First-principles data

NaMo3S3 (P63/m), Cd substituting for Na, 1 in 4 by GGA-PBE -> calculated occupied-unoccupied gap 0.000 eV
ordered Si₀.₅Ge₀.₅ (R3m), substitutional phosphorus impurity at the silicon site (next to 1 Ge and 3 Si), +0.5% biaxial strain in the (0001) plane (cubic {111}), 25% P substitution by GGA-PBEsol -> calculated occupied-unoccupied gap 0.000 eV
Ti₃O (P-31c), substitutional fluorine impurity at the oxygen site (site 1 of 2), substituted fraction x = 1/12 by r2SCAN+rVV10 -> calculated occupied-unoccupied gap 0.000 eV
ordered Sn₁.₅GeSi₀.₅N₄ (Imm2), substitutional bismuth impurity at the germanium site, substituted fraction x = 1/4 by MS2 -> calculated occupied-unoccupied gap 0.000 eV
carbon (Fmmm), substitutional boron, substituted fraction x = 1/48 by r2SCAN+rVV10 -> calculated occupied-unoccupied gap 0.000 eV
Ge2BiSb3Te8 (P1), neutral Bi-on-Sb antisite (next to 3 Sb and 3 Te), 28-atom cell by r²SCAN -> calculated occupied-unoccupied gap 0.000 eV
hexagonal indium mononitride, substitutional cadmium impurity at the indium site, 5.56% Cd-doped by PBE+D3(BJ) -> calculated occupied-unoccupied gap 0.000 eV
alpha-disodium disulfide (P-62m), substitutional bromine impurity at the sulfur site (site 2 of 2), 16.7% Br-doped by HSE03 -> calculated occupied-unoccupied gap 0.000 eV
ordered In₀.₆Ga₀.₄P₀.₆As₀.₄ (Cm), neutral gallium-on-indium antisite defect (next to 3 As and 1 P), 30-site supercell by PBEsol+D3 -> calculated occupied-unoccupied gap 0.000 eV
ordered In₀.₇₅Ga₀.₂₅Te₀.₂₅Se₀.₇₅ (P3m1), substitutional bismuth impurity at the selenium site (site 3 of 3), substituted fraction x = 1/12 by PBE+rVV10L (remark: doubtful: the moment doesn't fit the electron count, so bands are partly filled on this k-mesh) -> calculated occupied-unoccupied gap 0.000 eV
GeSiCSn (Pmn2₁) by GGA-PBEsol -> calculated occupied-unoccupied gap 0.056 eV
Zn₂Mg₄O₅Cl (P3m1), distant dopant pair by r2SCAN0 -> calculated occupied-unoccupied gap 2.959 eV
Sn₃SeTe₂ (P-3m1) by GGA-PBEsol -> calculated occupied-unoccupied gap 0.000 eV
ordered W₀.₅Mo₀.₅S₁.₅Te₀.₅ (Imm2), neutral molybdenum vacancy (site 1 of 2), 24-site supercell by DFT-LDA (remark: doubtful: the moment doesn't fit the electron count, so bands are partly filled on this k-mesh) -> calculated occupied-unoccupied gap 0.000 eV
Ge3SiO8 (Cmmm), Al substituting for Ge (site 1 of 2), 1 in 6 by GGA-PBE -> calculated occupied-unoccupied gap 0.000 eV
niobium monophosphide (I4₁md), substitutional selenium impurity at the phosphorus site, doped at 1 in 18, biaxially strained by -2% in the (001) plane by GGA-PBEsol -> calculated occupied-unoccupied gap 0.000 eV